- monoclinic Rb$_{4}$Cu$_{2}$HgO$_{4}$ (P2$_{1}$/c): Boltzmann equation in r2SCAN+U mean width of the phonons, as a share of their frequency, at 300 K by the Boltzmann equation in r2SCAN+U 8.10 %
- NaCu2VO4 (Pmn21), temperature: 300: Boltzmann equation in r2SCAN+U mean width of the phonons, as a share of their frequency, at 300 K by the Boltzmann equation in r2SCAN+U 9.07 %
- FeF4 (C2/c), temperature: 300: Boltzmann equation in r2SCAN+U mean width of the phonons, as a share of their frequency, at 300 K by the Boltzmann equation in r2SCAN+U 4.94 %, share of the lattice thermal conductivity that is tunnelling between modes at 300 K by the Boltzmann equation in r2SCAN+U 33.05 %
- WMo(BO3)2 (R-3), temperature: 300, grain: 20: Boltzmann equation in r2SCAN+U mean width of the phonons, as a share of their frequency, at 300 K by the Boltzmann equation in r2SCAN+U 0.60 %, share of the lattice thermal conductivity that is tunnelling between modes at 300 K by the Boltzmann equation in r2SCAN+U 0.77 %
- NiSnO3 (R3c), temperature: 300: Boltzmann equation in r2SCAN+U mean width of the phonons, as a share of their frequency, at 300 K by the Boltzmann equation in r2SCAN+U 1.19 %, share of the lattice thermal conductivity that is tunnelling between modes at 300 K by the Boltzmann equation in r2SCAN+U 1.31 %
- BeNiO2 (P3m1), temperature: 300, grain: 20: Boltzmann equation in r2SCAN+U mean width of the phonons, as a share of their frequency, at 300 K by the Boltzmann equation in r2SCAN+U 2.59 %, share of the lattice thermal conductivity that is tunnelling between modes at 300 K by the Boltzmann equation in r2SCAN+U 1.95 %
- tetragonal TlCuO (I$\bar{4}$m2), temperature: 300: Boltzmann equation in r2SCAN+U mean width of the phonons, as a share of their frequency, at 300 K by the Boltzmann equation in r2SCAN+U 9.00 %
- rhombohedral LiCr(CO$_{3}$)$_{2}$ (R$\bar{3}$), temperature: 300: Boltzmann equation in r2SCAN+U mean width of the phonons, as a share of their frequency, at 300 K by the Boltzmann equation in r2SCAN+U 2.17 %, share of the lattice thermal conductivity that is tunnelling between modes at 300 K by the Boltzmann equation in r2SCAN+U 2.78 %